First-principles data

PBE predicts that barium aluminum tantalate (Ba₂AlTaO₆) (P4/mmm, No. 123) (+5.4% shear strain between [100] and [001]) (remark: doubtful) has an electron band mass of 0.43 mₑ. PBE+D3(BJ) gives antimony sulfobromide (SbSBr) (Pnma, No. 62) (+1.2% biaxial strain in the (100) plane) (remark: doubtful: the k-points may have missed a band edge, or a crossing of bands) an electron band mass of 0.40 mₑ. PBEsol predicts that Sr₂SnS₄ (Ama2, No. 40) (+2% uniaxial strain along [100], other dimensions held) has an electron band mass of 0.39 mₑ. LDA gives WMoTe₄ (P6̄m2, No. 187) (+2% biaxial strain in the (0001) plane) an electron band mass of 0.78 mₑ.